DFT results

Sr2ZrGeO6 [#225], 5 GPa; HSE06@PBE; calculated direct gap Eg,dir: 6.407 eV
Sn3STe2 [#164]; GGA-PBE; average volume per atom: 30 Å^3/atom
Ta2Mo2O11 [R-3m], +0.75% uniaxial strain along [11-20]; PBE+D3(BJ); average volume per atom: 16 Å^3/atom
HgZn3S2Te2 [#156], -1% (0001) biaxial strain; Stillinger-Weber (force field); average volume per atom: 25 Å^3/atom
B2 CoAl [Pm-3m]; LDA+SOC; DOS within ~0.2 eV of EF: 0.410 states/eV per atom; mean carrier speed at the Fermi energy: 2.976 10⁵ m/s
Pb2CaI6 [P3m1], +0.75% biaxial strain in the (0001) plane; HSE06@PBE; calculated direct gap Eg,dir: 2.957 eV
WNbCSi [#160]; GGA-PBEsol; average volume per atom: 13 Å^3/atom
Cs2CoSiO4 [#36], magnetic moments reversed on every other (001) plane; PBE+U (remark: doubtful: it includes the strain energy of another functional's geometry); E − E(FM start): -0.92 meV per Co atom
Sn2GeSi7 [#44]; DFT-LDA; enthalpy of formation: 0.1 eV atom⁻¹
PbSnSe2 [R-3m], on the lattice of PbSnS2; HSE (remark: doubtful: the gap is so narrow that the bands may be crossed or inverted); calculated bandgap: 0.1 eV
calcite-type ScBO3; revPBE; calculated direct gap Eg,dir: 4.141 eV
SnSi3Ge4 [P-43m]; DFT-LDA; calculated bandgap: 0.2 eV